Simulation summary

HSE06 ΔSCF on r2SCAN+rVV10 geometries gives a surface Hf atom (bonded to 6 O, and to N of the adsorbate; 1.9 Å below the adsorbate-free surface's top heavy atom) beside reacted Hf(NMe2)4 (split into C6H19HfN3 (with H from the slab, on Hf and O) and C2H7N (with H from the slab, with no bond to the surface)) on hydroxyl-terminated monoclinic HfO2 (-111) (terminal OH: 2.3 nm⁻², bridging OH: 2.3 nm⁻², H2O: 2.3 nm⁻²) (0.76 nm⁻² coverage) (remark: its lab check passed, but had no case like this; other products may be lower; less sure for a transition metal in a compound) a XPS chemical shift of Hf 4f7/2 from the substrate component of -0.06 eV.